crystal  system  theory  remark  spin-only total magnetic moment of the supercell, charge state 0 [Bohr magnetons]  nearest-neighbour distance of the P atom (P–Si), q = 0 [Å]  intrinsic atomic orbital (IAO) partial charge of P in charge state 0 [e]
C dangling bond (backed by three Si, a C adatom over a second-layer C) with P in place of the C near the interface of SiO2 on the polar faces of 4H-SiC  0.4 Å from interface 1 on the amorphous SiO2 side, Si-face (0001) 4H-SiC/SiO2 interface  HSE06  one site in one model  0.00  2.349  -0.22